SOGGA run on MgY2GeO6 in R-3, neutral Ge vacancy, 40-atom cell, from the pure elements finished: E_form = 10.83 eV
r2SCAN meta-GGA run on triclinic Ge15C in P1, neutral interstitial F (F_i), carbon-rich, 32 atoms/cell finished: E_form = -1.55 eV
vdW-DF3-opt2 run on orthorhombic Cd3HgSe4 in Pmc21, neutral Hg antisite on the Cd site (Hg_Cd) (site 1 of 2), 32-atom supercell, elemental reference states (remark: doubtful: it includes the strain energy of another functional's geometry) finished: E_form = 0.88 eV
GGA-PBEsol run on triclinic MnBi2Te4 in P-1, neutral Bi antisite on the Te site (Bi_Te) (site 3 of 4), 28-atom supercell, elemental reference states (remark: not the ground state) finished: E_form = 0.64 eV
GGA-PBEsol run on tetragonal TaNb2Mn3 in P4/mmm, neutral vacancy on the Mn sublattice (V_Mn) (next to 4 Nb and 4 Ta), 24-atom supercell, elemental reference states finished: E_form = 2.02 eV
HSE06 hybrid DFT run on monoclinic MgCd2ZnSe4 in Pm, neutral vacancy on the Zn sublattice (V_Zn), 32-atom supercell, elemental reference states (remark: doubtful: it includes the strain energy of another functional's geometry) finished: E_form = 4.76 eV
PET-MAD-S 1.6 (machine-learned potential) run on W2MoN3 in P-6m2, neutral N interstitial, 24-atom cell, from the pure elements finished: E_form = 2.40 eV
r2SCAN+D3(BJ) run on monoclinic In2Al5P2As5 in Cm, neutral vacancy on the Al sublattice (V_Al) (site 1 of 5), 42-atom supercell, elemental reference states (remark: doubtful: it includes the strain energy of another functional's geometry) finished: E_form = 4.76 eV
OFR2 run on hexagonal TiPtAl in P63/mmc, neutral vacancy on the Pt sublattice (V_Pt), 36-atom supercell, elemental reference states (remark: doubtful: it includes the strain energy of another functional's geometry) finished: E_form = 3.17 eV
HSE06+D3(BJ) run on trigonal TiSn3NbS10 in P3m1, neutral vacancy on the Sn sublattice (V_Sn) (site 1 of 3), 45-atom supercell, elemental reference states (remark: doubtful: it includes the strain energy of another functional's geometry) finished: E_form = 8.01 eV
PET-OMat-S+D3(BJ) (machine-learned potential) run on HgZn4S5 in I-4, neutral Hg vacancy, 40-atom cell, from the pure elements finished: E_form = 2.70 eV
r2SCAN meta-GGA run on monoclinic Ru4Ge3Si3 in C2, neutral vacancy on the Si sublattice (V_Si) (8-fold site), 40-atom supercell, elemental reference states finished: E_form = 3.58 eV